1. C$_{10}$H$_{12}$Br$_2$CuN$_4$O$_2$ [P$\bar{1}$, triclinic]: PBEsol+DMFT largest screened d-shell local moment in the paramagnetic phase 0.121 Bohr magnetons, highest instantaneous on-site magnetic moment of the d electrons 0.434 Bohr magnetons
2. TlKO [C2/m, monoclinic], -3.6% uniaxial strain along [010]: TASK calculated E$_{gap}$ 2.74 eV